Simulation summary

| Crystal | Case | Functional | Remark | Result |
|---|---|---|---|---|
| the reaction CH3CCH* → CH3CC* + H* on Si-terminated tetragonal MoSi2(112) | - | RPBE//rev-vdW-DF2 | not checked against measurements; the surface itself rearranges | ΔE_rxn (species adsorbed separately) -0.27 eV |
| amorphous Al2O3 with 7.2 OH per nm² | reaction WCl5 → WCl4* + Cl*, 1.11 nm² cell | optB88-vdW//r2SCAN+rVV10 | not checked against measurements; one patch of a glass that a learned potential made; other bonds change too; the product is barely a minimum; the slab has a lower form | reaction energy from the separated reactants to the adsorbed products -1.65 eV |